First-principles data

Formula, Space group, System, Method, Remark, Result
"diamond(111) with complete H termination of the top C atoms, one H each", -, "ordered monolayer of the alkene C14H28 (C-H* + R-CH=CH2 → C-CH2CH2R*, R = dodecyl), molecular coverage 3.65 nm⁻², 1 per periodic cell", rev-vdW-DF2, this kind of calculation missed its lab check; such changes were mostly too negative, Φ_coated − Φ_uncoated (step in E_vac at zero band bending) -0.39 eV
"amorphous mixed oxide of indium, gallium and zinc in the atomic proportions 1:2:1", -, "O atom (bonded to 1 In and 2 Ga; 2.98 Å from the defect) at an O vacancy (charge +2; the missing O was bonded to 2 In, 1 Ga and 1 Zn; nearest metals Ga at 2.1 Å, In at 2.3 Å, Zn at 2.6 Å, In at 3.1 Å and Zn at 3.3 Å)", r²SCAN, such values missed their lab check; a learned potential made the glass, ¹⁷O quadrupole coupling C_Q (eQV_zz/h) 5.66 MHz; EFG asymmetry parameter η 0.45
amorphous Ga2O3, -, "O atom (bonded to 3 Ga; 1.91 Å from the defect) at interstitial H (charge +1; as a hydroxyl; nearest metals Ga at 2.5 Å, Ga at 2.5 Å, Ga at 2.6 Å, Ga at 2.8 Å and Ga at 2.8 Å)", r²SCAN, "not checked against measurements; a learned potential made the glass; without the cell's charged background, about 0.2 eV higher per unit of positive charge; with the core hole its sign may differ", initial-state O 1s core-level binding energy shift relative to the O average in the defect-free film 0.46 eV; initial-state O 1s core-level binding energy shift relative to the same atom in the defect-free structure 0.26 eV
"dissociation of adsorbed SiH₂Cl₂ into adsorbed SiH₂Cl and adsorbed Cl on Ni-terminated δ-Ni₂Si(100), axes ordered b < a < c, at a PF₃ precoverage of 2.9 nm⁻²", -, slab area 1.05 × 10⁻¹⁴ cm² per cell, optB88-vdW//rev-vdW-DF2, "not checked against measurements; the layer rearranges into a higher form than its reference, and a lower one may exist; it may split as it lands", energy of reaction with all species adsorbed separately -0.46 eV
nickel silicide Ni₃Si, "Pm3̄m, no. 221", Si-site Ti, r²SCAN, -, QTAIM atomic charge q(Ti) 1.44 e; μ(Ti) 0.03 μ_B; V_rel 3.9 Å3; closest Ti-Ni contact 2.49 angstrom
tetragonal perovskite BaTiO₃, -, Ag at an interstitial site, DD-RSH-CAM, the perfect host is probably unstable at 0 K; a lower state may be missing; less sure for a partly filled d or f shell; this method missed its lab check, (2+/3+) CTL above the VBM 1.69 eV; (2+/3+) CTL below the CBM 2.62 eV; (+/2+) CTL above the VBM 2.34 eV; (+/2+) CTL below the CBM 1.97 eV
"(101) surface of α-cristobalite SiO₂ bearing 4.9 single silanols per nm², with 2.5 HCl per nm² added", -, "recoil ejection of H3O from the surface, 0 K, 1.63 nm² cell, kick of H₃O as one unit along the outward surface normal, not covalently bound, O 0.99 Å beneath the topmost atom", r2SCAN molecular dynamics, "not checked against measurements; may be off, as the trajectory didn't conserve energy well", est. post-escape outward K.E. of OH₂(ClH) (recoil energy 1.678 eV) 0.03 eV
"surface reaction Hf(NH₂)Br₃_ads → Hf(NH₂)Br₂_ads + Br_ads on HfN(100), Hf/N termination", -, -, r2SCAN+rVV10//rev-vdW-DF2, this method puts whole depositions too far uphill, energy of reaction with all species adsorbed separately 0.59 eV
unpassivated Ge(111)-2×2 surface with germanium adatoms, -, "reaction PH2C(CH3)3(g) → PH2* + C(CH3)3* (dissociative adsorption; PH2 goes to the Ge rest atom and C(CH3)3 to the Ge adatom) at an adatom and the nearest rest atom (bare Ge and bare Ge), slab model with a 1.66 nm² lateral cell", r2SCAN+rVV10, this method missed its lab check on barriers; other bonds change too, backward reaction barrier 1.88 eV
amorphous In-Ga oxide (In:Ga = 3:1), -, "O atom (bonded to 1 In and 2 Ga; 3.77 Å from the defect) at interstitial H (charge -1; as a hydroxyl; nearest metals Ga at 2.3 Å, In at 2.6 Å, In at 2.8 Å, Ga at 3.0 Å and In at 3.3 Å)", r²SCAN, "not checked against measurements; a learned potential made the glass; the structure isn't a minimum in HSE06; it may ionize in a larger cell; metals trap two of the electrons, and in HSE06 such forms are almost never as stable as charge +1; includes a lasting rearrangement of the glass; without the cell's charged background, about 0.2 eV higher per unit of positive charge; with the core hole its sign may differ", initial-state O 1s core-level binding energy shift relative to the O average in the defect-free film 0.12 eV; initial-state O 1s core-level binding energy shift relative to the same atom in the defect-free structure 0.02 eV
reaction Ru(EtCp)(dmpd)* + O* → Ru(cyclo[C(CH2CH3)CCHCHCH])(dmpd)* + OH* on Ru(10-15) precovered with 5.9 O per nm², -, "1.69 nm² cell, dmpd: 2,4-dimethylpentadienyl", harmonic transition-state theory on rev-vdW-DF2, "this method missed its lab check on clean surfaces' barriers; the layer rearranges into a higher form than its reference, and a lower one may exist; the barrier may be far too high, as the path may not begin at the reactant's lowest pose; the search may have missed a lower arrangement of the layer; may be too fast, as any rise to the separated fragments isn't counted", log10 of the forward reaction rate per site in s⁻¹ at unit coverages and 200 °C -3.2; log10 of the forward reaction rate per site in s⁻¹ at unit coverages and 300 °C -0.4; log10 of the forward reaction rate per site in s⁻¹ at unit coverages and 400 °C 1.5
"reaction Si(SiH₃)F₂-SiH₃ + H₃PO₄ (Si-Si cleavage, aqueous, Si cluster model)", -, "3 extra explicit H2O, [etchant] = 1 M, associative pathway", ωB97M-V/C-PCM//B3LYP-D4, this method missed its lab check, Gibbs free energy change for forming the intermediate adduct from the separated reactants at 25 °C 16.0 kJ mol⁻¹